Simulation summary

Cs2TeI6 (space group Fm-3m), -1% uniaxial strain along [111]
functional: PBE0@PBE
theoretical Eg: 2.40 eV
measured: unstrained Cs2TeI6 (Fm-3m): optical gap = 1.59 eV (approximate, UV-visible diffuse reflectance)